crystal; symmetry; method; volume [Å³ per atom]
Bi5Cs4Li2Pr4; P-3m1; r2SCAN; 47.0